G0W0 from r²SCAN, before the exciton predicts that Mo2SeS3 [P3m1] has a calculated G0W0 band gap without excitonic effects of 1.11 eV.
G0W0 from r²SCAN, before the exciton predicts that chalcopyrite magnesium germanium diarsenide has a calculated G0W0 band gap without excitonic effects of 1.77 eV.
G0W0 from r²SCAN, before the exciton gives α-hafnium oxyphosphate [C2/m, No. 12] a calculated G0W0 band gap without excitonic effects of 8.08 eV.
G0W0 from r²SCAN, before the exciton gives monoclinic tricalcium disilicate (Ca3Si2O7) [P2_1/c, No. 14] a calculated G0W0 band gap without excitonic effects of 7.42 eV.